Within r2SCAN, the rock-salt indium monoselenide(1 1 1) surface (space group Fm-3m) is found to have a specific surface energy of 0.11 J/m². A (1 1 0) slab of lanthanum thorium silicide La2ThSi2 (space group P4/mbm) was studied in r²SCAN+rVV10, where its specific surface energy equals 1.34 J/m². Within r2SCAN, a (1 0 3) slab of zirconium niobium germanide ZrNbGe (space group Pnma) is found to have a specific surface energy of 2.23 J/m². Within r²SCAN+rVV10, a (0 0 1) slab of lithium barium iodide Li2BaI4 (space group Pnma) is found to have a specific surface energy of 0.20 J/m².